Computed values

When rhombohedral Li3Na2FrP2 [R-3m] is calculated with HSE06, the E_f is -0.43 eV/atom.
We ran MACE-MPA-0 (machine-learned potential) on tetragonal Zn6PdNiRh4 [I4/mmm] and found that its E_f is -0.41 eV/atom.
We ran PBEsol on Pd3Zn2O8 [C2/m] and found that its E_f is -0.77 eV/atom.
When monoclinic Ba2CaLa3Ge3Sn3 [C2] is calculated with HSE06 (remark: doubtful: it includes the strain energy of another functional's geometry), the E_f is -0.72 eV/atom.
We ran r2SCAN on tetragonal HgCdS2 [I-42d] and found that its E_f is -0.52 eV/atom.
We ran PBEsol on tetragonal Cu4Ni [I4/mmm] and found that its E_f is 0.01 eV/atom.
When rhombohedral Al4Cu2Ag [R-3m] is calculated with PET-OMAD-S (machine-learned potential), the E_f is -0.01 eV/atom.
When V3PdCu [I4mm] is calculated with r2SCAN, the E_f is -0.12 eV/atom.
When orthorhombic RuMo5Nb6 [Immm] is calculated with PBEsol, the E_f is -0.17 eV/atom.
When tetragonal SnHf8 [I4/mmm] is calculated with HSE06 (remark: doubtful: it includes the strain energy of another functional's geometry), the E_f is -0.07 eV/atom.
We ran HSE06 on monoclinic Sn6SSe5 [C2/m] (remark: doubtful: it includes the strain energy of another functional's geometry) and found that its E_f is -0.38 eV/atom.
We ran PBEsol on monoclinic InSeO3F [P2_1/m] and found that its E_f is -1.44 eV/atom.
In experiments on Ni3Ge (Pm-3m), the formation enthalpy is -117 kJ/mol, or -0.303 eV/atom. When L12 Ni3Ge is calculated with PBEsol, the E_f is -0.35 eV/atom.
When Ba4SSe3 [Pmmm] is calculated with WC, the E_f is -2.07 eV/atom.
We ran SevenNet-l3i5 (machine-learned potential) on orthorhombic ZnBaO2 [Pna2_1] and found that its E_f is -1.95 eV/atom.
We ran LDA on Ca6AlFeO2 [Fm-3m] (remark: doubtful) and found that its E_f is -1.24 eV/atom.
We ran HSE06 on monoclinic Mg2Si2P3As [C2] (remark: doubtful: it includes the strain energy of another functional's geometry) and found that its E_f is -0.47 eV/atom.
In the lab, Al5Co2 (P63/mmc) shows a formation enthalpy of -70 kcal/mol, or -0.434 eV/atom (hexagonal). We ran optB86b-vdW on hexagonal Al5Co2 [P6_3/mmc] (remark: doubtful: it includes the strain energy of another functional's geometry) and found that its E_f is -0.47 eV/atom.
When orthorhombic Ir2NbYSb2 [Pmn2_1] is calculated with PET-MAD-S 1.6+D3(BJ) (machine-learned potential), the E_f is -0.84 eV/atom.
When BaMoF6 [R-3m] is calculated with r2SCAN+D3(BJ)-ATM, the E_f is -3.32 eV/atom.
When BaPdGeSi2 [I4mm] is calculated with PBEsol, the E_f is -0.60 eV/atom.
When rhombohedral Sn3P4 [R-3m] is calculated with r2SCAN+D3(BJ)-ATM, the E_f is 0.03 eV/atom.
We ran r2SCAN+rVV10 on monoclinic TiZrS2Se2 [P2/m] (remark: doubtful: it includes the strain energy of another functional's geometry) and found that its E_f is -1.54 eV/atom.
We ran vdW-DF-C09 on tetragonal Ga2Nb2Hf [P4/mbm] (remark: doubtful: it includes the strain energy of another functional's geometry) and found that its E_f is -0.41 eV/atom.